Computed values

## cubic BN (space group F-43m), defect pair of substitutional C on the B site and substitutional C on the N site, trigonal C_3v center, charge q = 0
DFT-r2SCAN results
C-C bond distance at the defect site: 1.495 Å
net μ<sub>spin</sub>: 0 μ_B